Simulation summary

formula  symmetry  functional  lowest optical phonon at the zone centre (negative if imaginary) [cm⁻¹]
ordered Y$_{3}$CdAl$_{0.5}$In$_{1.5}$  I4mm  r²SCAN  54.56